formula	symmetry	method	result
silver indium sulfide (AgInS2)	R-3m	r2SCAN	directionally averaged high-frequency permittivity 9.46
chalcopyrite lithium indium diselenide	-	r²SCAN+rVV10 and r²SCAN	position of the strongest infrared absorption band 340 cm^-1; IR intensity of the most intense mode 361 km/mol; total infrared intensity 909 km/mol; largest ωLO among the polar modes 369 cm^-1